Computed values

Calculations on Ga3Ho in R-3m, rhombohedral with r²SCAN yield a CIE L* of 87, a colour parameter a* of 1, a CIELAB b* of 1 and a C* of 1. Calculations on IrRhFe4 in C2/m, monoclinic with r²SCAN yield a net magnetization of 2.3 μB per atom. Calculations on Fe3CrSc2 in P63/mmc, hexagonal with r²SCAN yield a partial DOS of Sc 3d states at EF per eV and Sc atom of 0.58, a partial DOS of Cr 3d states at EF per eV and Cr atom of 0.78 and a partial DOS of Fe 3d states at EF per eV and Fe atom of 0.58. With r²SCAN, we obtain for PtSc2Si2 in C2/m, monoclinic a bulk modulus B of 129 GPa.